DFT results

PET-MAD-S 1.6 (machine-learned potential) gives Al₆P₅As (C222) a lowest zone-center optical phonon frequency (negative if imaginary) of 118.2 1/cm, a lattice thermal conductivity (κ_xx + κ_yy + κ_zz)/3 at 300 K of 51.38 W/m-K and a mean κ_lat of the monoisotopic crystal at T = 300 K of 51.38 W/m-K.

HISS predicts that Y₃InO (Pm3̄m) has a calculated band gap of 0.0 eV.